DFT-PBEsol predicts that Cu2SiO4 in I4_1/amd (uniaxial [001] strain of +1.5%, laterally clamped) has a mean distance to the nearest neighbour of 1.728 Å, a shortest distance from O to its first shell of neighbours of 1.649 Å and a longest distance from O to its first shell of neighbours of 1.649 Å.